Computed values

| Crystal | Space group | System | Method | Remark | Isotropic ²⁹Si hyperfine coupling a [MHz] | Axial ²⁹Si hyperfine coupling b (A∥ = a + 2b) [MHz] |
|---|---|---|---|---|---|---|
| beta-Si3N4 | P63/m | Ge on Si's site next to Ge on Si's site, charge -1, spin 1/2, about C1 symmetry, nucleus: Si with 4 N at 1.66 to 1.74 Å, 3.07 Å from the atom with the most spin | PBEsol on HSE06 geometries | this charge is never the stable one; the isotropic part lacks core polarization | -42.6 | -4.54 |
| Si | - | Li_i-Pt_Si pair, charge 0, spin 1/2, about C1 symmetry, nucleus: Si with 1 Pt at 2.34 Å, 3 Si at 2.37 to 2.38 Å and 1 Li at 2.66 Å, 2.34 Å from the atom with the most spin | HSE06 | the ground state is unsure; rough, as it's sensitive to the k-mesh; the isotropic part lacks core polarization | 26.0 | 1.36 |
| zircon-type HfSiO4 | - | P_Si-B_Si pair, charge -1, spin 1/2, about C1 symmetry, nucleus: Si with 4 O at 1.62 to 1.63 Å, 5.49 Å from the atom with the most spin | HSE06 | this charge is never the stable one; the isotropic part lacks core polarization | -1.71 | -0.21 |
| 4H-SiC | - | Si_C-N_C pair, 4H polytype, charge 0, spin 1/2, on the hexagonal site of C and the quasi-cubic site of C, about Cs symmetry, nucleus: Si with 2 C at 1.87 Å, 1 N at 1.91 Å and 1 Si at 2.17 Å, with the most spin | DD-PBE0 on HSE06 geometries | this charge is never the stable one; the isotropic part lacks core polarization | -101 | -15.1 |
| sinoite (Si2N2O) | - | N_O-C_N pair, charge -1, spin 1/2, about C1 symmetry, nucleus: Si with 1 O at 1.63 Å, 2 N at 1.72 to 1.74 Å and 1 C at 1.79 Å, 1.79 Å from the atom with the most spin | HSE06 | the isotropic part lacks core polarization | 37.7 | -1.65 |
| zircon-type ZrSiO4 | - | La_Zr center, charge 0, spin 1/2, about C1 symmetry, nucleus: Si with 4 O at 1.61 to 1.66 Å, 2.86 Å from the atom with the most spin | DD-PBE0 on HSE06 geometries | the defect's images may have set the spin's place; the isotropic part lacks core polarization | 12.8 | -0.55 |
| zinc-blende SiGe | - | Mn_Si center, an ordered alloy, charge -1, spin 2, about Cs symmetry, nucleus: Si with 4 Ge at 2.36 to 2.41 Å, 3.99 Å from the atom with the most spin, mean of 2 alike | r²SCAN on HSE06 geometries | may be spin-contaminated; the isotropic part lacks core polarization | -7.00 | -0.62 |
| quartz (SiO2) | P3221, no. 154 | Ir_Si center, charge -2, spin 1/2, about C1 symmetry, nucleus: Si with 4 O at 1.58 to 1.64 Å, 3.04 Å from the atom with the most spin | HSE06 | the isotropic part lacks core polarization | 3.75 | -0.86 |
| cubic BN | - | Si_B-Si_B pair, charge +1, spin 1/2, about C2v symmetry, nucleus: Si with 4 N at 1.70 to 1.73 Å, part of the defect and with the most spin, mean of 2 alike | r²SCAN on HSE06 geometries | the isotropic part lacks core polarization | -66.7 | -23.5 |